With HSE06 on r2SCAN geometries, we obtain for an O atom (bonded to 1 Ga and 2 Zn; 3.19 Å from the defect) at an O vacancy (charge 0; the missing O was bonded to 2 In and 2 Zn; nearest metals In at 1.4 Å, Zn at 2.0 Å, Zn at 2.0 Å, Zn at 3.3 Å and Ga at 3.3 Å) in InGaZnO4 quenched into the amorphous state at 270 K ps⁻¹ (remark: such values missed their lab check; a learned potential made the glass; the structure isn't a minimum in HSE06; includes a lasting rearrangement of the glass) a ¹⁷O NMR quadrupolar coupling parameter C_Q of 5.85 MHz.
With HSE06-D3(BJ)//r2SCAN+rVV10, we obtain for the ligand transfer F* + Hacac → acac* + HF, which hands acac to a top Zr atom (originally bonded to 5 F and 3 O) on fluorinated (-111)-oriented slab of monoclinic ZrO2 with 18.0 × 10¹⁴ fluorine atoms per cm² (surface unit cell of 1.33 nm²) (remark: r2SCAN+rVV10 missed its lab check on barriers; other bonds change too; the barrier may be largely the molecule's release from another site; the starting site has a lower form; the surface is metastable, as it has a lower form) a reverse activation barrier relative to the adsorbed products of 0.67 eV and a highest overall barrier between any state and a later state, with the desorption step counted of 1.07 eV.
With r2SCAN+rVV10//rev-vdW-DF2, we obtain for SiCl2SiCl3* dissociation to SiCl3* + SiCl2* on Si-terminated MoSi2(112) (tetragonal phase) (remark: the same calculation in rev-vdW-DF2 missed its lab check; only an estimate, as no saddle converged) an Ea from the adsorbed reactant of 0.67 eV.
With a collision-limit estimate on r2SCAN-D4//PBE0-D3(BJ) with Lindemann falloff, we obtain for the gas-phase reaction CH3NHCN → CH3 + NHCN (remark: not checked against measurements) a log k upper limit (base 10, k in s⁻¹) at 300 °C and 100 Pa N2 of -8.5.
Calculations on an indium atom occupying a silicon lattice site in α-Si3N4 (at the 6c position, 4 × N at ⟨d⟩ = 1.74 Å, Δμ = 0 for every species exchanged, relative to its elemental phase) with HSE (remark: not checked against measurements) yield a formation energy with the Fermi level at midgap of 4.07 eV, a most stable charge state with the Fermi level at midgap of -1 e, a ΔEf(q = +1) with the Fermi energy at the VBM of 5.76 eV, a ΔEf(q = -1) with the Fermi energy at the VBM of 7.14 eV and a ΔEf(q = -3) with the Fermi energy at the VBM of 18.52 eV.
With r2SCAN+rVV10, we obtain for wurtzite AlN with 4.17% Y on the cation sublattice (cell and ions relaxed to zero stress, single Al46Y2N48 SQS cell) (remark: this method missed its lab check) an ε∞ (E ⊥ c) of 4.33 and an ion-clamped dielectric constant parallel to c of 4.50.
Calculations on [VOCl2(H2O)3](aq) (spin doublet, distorted octahedral coordination) with B3LYP-D4/C-PCM with no outer waters yield a V-Cl distance of 2.365 Å, a bond distance between vanadium and the oxo oxygen of 1.583 Å, a shortest V–Ow bond distance of 2.078 Å and a largest V–Ow bond distance of 2.344 Å.
Calculations on interstitial O in amorphous In-Ga-Zn oxide (In:Ga:Zn = 4:2:3) (at a site where it rests at charge 0 as a peroxide ion, with O bonded to Ga at 1.96 Å, In at 2.19 Å, and O bonded to In at 2.09 Å, Zn at 2.19 Å, In at 2.64 Å) with r²SCAN (remark: a learned potential made the glass; not checked against measurements, and a related check on crystals missed; a single hole may be bound too weakly; one site in one model; includes a lasting rearrangement of the glass) yield a (0/−1) defect level below the bottom of the conduction band of 1.20 eV, a (−1/−2) defect level below the bottom of the conduction band of 0.63 eV, an acceptor ionization energy (0/−1) of 0.06 eV and a (−1/−2) defect level above the top of the valence band of 0.62 eV.
With r2SCAN+rVV10//rev-vdW-DF2, we obtain for the reaction Mo(N(CH3)2)4* → Mo(CH3NCH2)(N(CH3)2)3* + H* on Mo(321) (remark: the same calculation in rev-vdW-DF2 missed its lab check; the barrier may be far too high, as the path may not begin at the reactant's lowest pose) an Ea from the adsorbed reactant of 0.54 eV and an energy of the activated complex relative to the reactant in the gas phase of -4.27 eV.
With r2SCAN ΔSCF, we obtain for an In atom (with a share of the trapped electrons; neighbours O at 2.07, 2.17 and 2.24 Å; nearest metal In at 2.91 Å; 1.82 Å from the defect) at an O vacancy (charge 0; the missing O was bonded to 2 In, 1 Ga and 1 Zn; nearest metals In at 1.8 Å, In at 1.9 Å, Ga at 2.2 Å, Zn at 2.5 Å and Ga at 3.6 Å) in amorphous In-Ga-Zn-O (In:Ga:Zn = 1:3:2) (remark: not checked against measurements; a learned potential made the glass) a ΔBE(In 3d) relative to the In mean in the defect-free film of -0.42 eV.
Calculations on the TiCl4 adsorption complex on O-terminated TiN(111), with the O overlayer continuing the N sublattice at 1 ML and one third of its atoms bonded to H (adsorbed without dissociation, 1.08/nm²) with vdW-DF2 (remark: not checked against measurements; an idealized termination) yield an E_ads (negative for stable adsorption) of -0.48 eV.
Calculations on a parallel bilayer of GaS on H-MoTe2 in AbA BccB stacking (stacking listed bottom to top, anions in uppercase, layers strained to a common in-plane lattice constant) with optB86b-vdW (remark: not checked against measurements) yield a potential step (top vacuum minus bottom vacuum) of -26.3 mV, a rigid-layer shear mode frequency of 16.6 cm⁻¹ and a rigid-layer breathing mode frequency of 27.1 cm⁻¹.
Calculations on a surface Co atom (bonded to 7 Si, and to In of the adsorbate; 0.6 Å below the adsorbate-free surface's top heavy atom) beside reacted InCl3 (split into Cl2In (on Co and Si) and Cl (on Co and Si)) on adsorbate-free (111) surface of CoSi2 with Si/Co/Si as its top three atomic layers (adsorbate coverage of 0.91 per nm²) with r2SCAN+rVV10 (remark: other products may be lower) yield a min. Co-Si bond distance of 2.27 Å, a longest Co-Si bond distance of 2.35 Å and a bond length between surface Co and adsorbate In of 2.49 Å.
With harmonic transition-state theory on RPBE//rev-vdW-DF2, we obtain for the reaction BH3* + F* → BH2* + HF* on the Ir(211) surface (remark: an earlier saddle may be higher) a 200 °C forward rate constant per site at unit coverages, log10(k/s⁻¹) of 7.9, a 300 °C forward rate constant per site at unit coverages, log10(k/s⁻¹) of 8.9, a 400 °C forward rate constant per site at unit coverages, log10(k/s⁻¹) of 9.6 and a lg(k_rev/s⁻¹) at 300 °C, site-normalised, unit coverages of 7.2.
With LAK on r2SCAN geometries, we obtain for an O atom (bonded to 3 In; 3.17 Å from the defect) at an O vacancy (charge 0; the missing O was bonded to 3 In and 1 Ga; nearest metals Ga at 1.5 Å, In at 1.8 Å, In at 2.4 Å, In at 3.3 Å and Ga at 3.3 Å) in amorphous In-Ga-O with In:Ga = 3:1 (remark: such values missed their lab check; a learned potential made the glass) a ¹⁷O NMR quadrupolar coupling parameter C_Q of 5.03 MHz.
With r²SCAN, we obtain for a Ga atom (bonded to 4 O; 2.85 Å from the defect) at an O vacancy holding two H (charge +2; as one H on metal and a hydroxyl; the missing O was bonded to 1 In, 2 Ga and 1 Zn; nearest metals Zn at 1.8 Å, In at 2.0 Å, Ga at 2.4 Å, Ga at 2.8 Å and Ga at 3.2 Å) in amorphous In-Ga-Zn-O (In:Ga:Zn = 1:2:1) (remark: not checked against measurements; a learned potential made the glass; includes a lasting rearrangement of the glass; without the cell's charged background, about 0.2 eV higher per unit of positive charge; with the core hole its sign may differ) an initial-state gallium 1s core-electron binding energy minus its mean value in the film without defects of -0.05 eV and a change in the atom's initial-state Ga 1s binding energy on introducing the defect of 0.15 eV.
With LC-ωPBE-D3(BJ)/SMD//B3LYP-D4, we obtain for the H3PO4-facilitated splitting of the Si–N linkage of Si(NH2)2F-NH2 (a molecular model of silicon nitride) by water in aqueous media (3 extra explicit H2O, [etchant] = 1 M, associative pathway) (remark: this method missed its lab check; the change with temperature is unreliable; ωB97M-V's Si-N barriers are far below those from measured etch rates) a base-10 logarithm of the per-bond Eyring rate in s⁻¹ at 80 °C and an etchant concentration of 1 mol L⁻¹ of -2.6 and a base-10 logarithm of the per-bond Eyring rate in s⁻¹ at 160 °C and an etchant concentration of 1 mol L⁻¹ of 0.2.
Calculations on an isolated pair of neutral Cs and Os atoms (lowest electronic state found, relative to the separate atoms) with scalar-relativistic LDA (remark: not checked against measurements; lacks spin-orbit coupling, which matters here) yield a potential energy of interaction with the atoms 2 Å apart of 0.692 eV, a potential energy of interaction with the atoms 2.2 Å apart of -1.079 eV, a potential energy of interaction with the atoms 2.4 Å apart of -1.948 eV and a potential energy of interaction with the atoms 2.6 Å apart of -2.215 eV.
With rev-vdW-DF2//r2SCAN+rVV10, we obtain for the reaction Ru(EtCp)* + H2 → RuH(EtCp)* + H* (with that H on an atom that held the fragment) on amorphous HfO2 with 6.7 OH per nm², carrying the product of O-H* + Ru(EtCp)2 → O-Ru(EtCp)* + EtCpH (1.19 nm² cell) (remark: not checked against measurements; one patch of a glass that a learned potential made; the adsorbed molecule has a nearly broken bond; the reference surface relaxed to a lower form) an activation barrier from the adsorbed state of 0.75 eV.
With scalar-relativistic Hartree-Fock, we obtain for an isolated pair of neutral He and Ne atoms (lowest electronic state found, head-on collision, by centre-of-mass energy) (remark: the same calculation in r2SCAN missed its lab check on noble gases' repulsion below 80 eV) an internuclear separation at closest approach for E = 1 eV of 1.561 Å, an internuclear separation at closest approach for E = 3 eV of 1.305 Å, an internuclear separation at closest approach for E = 10 eV of 1.019 Å, an internuclear separation at closest approach for E = 30 eV of 0.729 Å, an internuclear separation at closest approach for E = 100 eV of 0.4134 Å and an internuclear separation at closest approach for E = 300 eV of 0.2605 Å.
With rev-vdW-DF2, we obtain for the band of the Hf-N stretch of N bonded to two C and Hf (mixed with the torsion of CH3 bonded to C; the 3rd highest in wavenumber of 3 such; 2 modes per cell) at the reacting site after the step O-H* + Hf(NEtMe)4 → O-Hf(NEtMe)3* + HNEtMe on α-cristobalite SiO2(101) with a single-silanol density of 4.9 nm⁻² (1.6 nm² supercell) (remark: such values missed their lab check in r2SCAN+rVV10; the product may have lower forms; less sure, as it couples to atoms that were held) an intensity-weighted mean harmonic frequency of 296 cm⁻¹.
With scalar-relativistic PBE0, we obtain for the B + Ge system (two neutral atoms in free space) (most stable electronic state found, E = 0 for the dissociated atoms) (remark: not checked against measurements) a potential energy of interaction with the atoms 0.35 Å apart of 927.0 eV, a potential energy of interaction with the atoms 0.4 Å apart of 671.6 eV, a potential energy of interaction with the atoms 0.45 Å apart of 487.2 eV, a potential energy of interaction with the atoms 0.5 Å apart of 354.6 eV, a potential energy of interaction with the atoms 0.6 Å apart of 195.1 eV and a potential energy of interaction with the atoms 0.7 Å apart of 114.3 eV.
With scalar-relativistic CCSD(T), we obtain for an isolated pair of neutral Ag and I atoms (lowest electronic state found, classical scattering by the repulsive part of the potential, by centre-of-mass energy) (remark: not checked against measurements) a momentum-transfer cross section at 100 eV of 5.38 Å².
Calculations on an In atom (bonded to 5 O; 3.14 Å from the defect) at interstitial H (charge -1; as a hydroxyl; nearest metals Ga at 2.4 Å, Zn at 2.6 Å, Ga at 2.6 Å, Ga at 2.6 Å and In at 2.9 Å) in amorphous In-Ga-Zn-O (In:Ga:Zn = 2:1:1) with LAK on r2SCAN geometries (remark: such values missed their lab check, which had only other elements; a learned potential made the glass; the structure isn't a minimum in HSE06; metals trap two of the electrons, and in HSE06 such forms are almost never as stable as charge +1; includes a lasting rearrangement of the glass) yield a C_Q(¹¹⁵In) of -152 MHz.
Calculations on an intermediate in the gas-phase ligand-exchange reaction Ta(CH3)3Cl2 + BH3 → TaH(CH3)2Cl2 + BH2CH3 (in the singlet state, with the new bonds and those yet to be cleaved) with ωB97X-D3(BJ) yield a ΔS(298 K, 1 bar) relative to separated reactants of -174.5 J/(mol K), an internuclear distance R(Ta–B) of the additional bond between the two reactant fragments of 2.55 Å, a Ta-B MBO (additional reactant–reactant bond) of 0.32 and a Hirshfeld charge of the first reactant fragment of 0.24 e.
Calculations on CO adsorbed on the (110) facet of Al3Ta with Al as the terminating layer with rev-vdW-DF2 (remark: this method missed its lab check) yield an adsorption energy (negative values indicate binding) of -0.96 eV and a ΔEf (vs. CH4(g), H2O(g), H2(g)) of 1.79 eV.
With ωB97X-D3(BJ), we obtain for gaseous GaCl2(NMe3)⁻ (singlet, anion of: dichloro(trimethylamine)gallium) a net atomic charge of gallium in the Hirshfeld scheme of -0.04 e, a Hirshfeld charge q(Cl) per atom of -0.46 e and a Hirshfeld charge on the trimethylamine ligand of -0.04 e.
With ωB97M-V//ωB97X-D3(BJ), we obtain for the reaction ZnCl2(g) + SiHCl3(g) → Zn(SiCl3)Cl(g) + HCl(g) (remark: not checked against measurements) a ΔrH(298 K) of 88.8 kJ/mol, a reaction Gibbs free energy (T = 100 °C, p = 1 bar) of 89.9 kJ/mol, a reaction Gibbs free energy (T = 200 °C, p = 1 bar) of 90.7 kJ/mol, a reaction Gibbs free energy (T = 300 °C, p = 1 bar) of 91.5 kJ/mol and a reaction Gibbs free energy (T = 400 °C, p = 1 bar) of 92.3 kJ/mol.
With r2SCAN+rVV10, we obtain for tetragonal (P42/nmc) ZrO2 with Ga on 6.25% of the cation sites and compensating vacancies on 1.56% of the O sites (clamped to the polar phase's (111) plane at 0% biaxial strain, in its own lowest orientation, one quasi-random Zr30Ga2O63 cell) (remark: not checked against measurements) a shortest pseudocubic lattice parameter of 5.070 Å, an intermediate-length cell edge in the pseudocubic setting of 5.078 Å and a largest of the three pseudocubic cell lengths of 5.206 Å.
Calculations on model 2 of the a-SiO2/a-InGaZnO4 interface with a nearby O vacancy and added H (d_int = 1.8 Å (in a-SiO2, from interface #2)) with HSE (remark: one site in one model; the passivant doesn't stay bonded at the defect; includes a wider rearrangement of the stack; its depth differs with its charge; this method missed its lab check) yield a (+3/+1) charge transition level above the VBM of amorphous InGaZnO4 of 2.06 eV.
With B2GP-PLYP-D3(BJ)//ωB97X-D3(BJ), we obtain for the gas-phase dissociative ionization e⁻ + HfCl(OEt) → Hf(OEt)⁺ + Cl + 2 e⁻ (remark: not checked against measurements; the spin-orbit correction may lower a closed shell slightly too much) a thermochemical reaction threshold ΔE(0 K) of 11.22 eV.
With r²SCAN, we obtain for a phosphorus atom occupying an oxygen lattice site in rhombohedral YOF a shortest P–O bond length, q = +5 of 1.57 Å, an off-center distance of the P dopant, charge state +5 of 0.78 Å, a shortest P–O bond length, q = +3 of 1.66 Å, an off-center distance of the P dopant, charge state +3 of 0.71 Å, a shortest P–O bond length, q = +1 of 1.80 Å and an off-center distance of the P dopant, charge state +1 of 0.51 Å.